First-principles data

DFT-r2SCAN gives the (310) surface of scandium magnesium nitride (Sc<sub>3</sub>MgN) (Pm-3m, cubic) a surface energy γ of 1.55 J/m^2.